Computed values

Crystal, System, Theory, Remark, Result
Pd impurity at the Σ9 (221)[1-10] symmetric tilt grain boundary in body-centered cubic Mo, areal solute density 1/0.89 nm⁻², RPBE, the same calculation in r2SCAN missed its lab check, "segregation energy at the most stable site, relative to a substitutional site in bulk Mo (negative = favorable segregation) -1.32 eV"
interfacial Sn in the Mo(110)/N-TiN(111) coincidence interface (N-terminated TiN), "substituting on the most compressed Mo site, one solute atom per 0.98 nm², matched at 14:13 surface cells, rotated by 0.8°, TiN strained by 0.2% and -2.7%", DFT-r2SCAN, "not checked against measurements; an idealized interface, with no sites tried inside the TiN", "ΔE_seg (bulk Mo substitutional reference, negative = exothermic segregation) 1.73 eV"